First-principles data

formula	system	method	remark	transition level above valence band of amorphous Si3N4 (-1/-2) [eV]
interstitial C atom in the vicinity of the SiO2/Si3N4 interface	1.3 Å into the amorphous SiO2 from interface 2, bonded to 1 N + 1 O + 1 Si at charge +2, bonded to 1 O + 2 Si at charge -2	TASK	one site in one model; the same calculation in HSE06 missed its lab check	3.34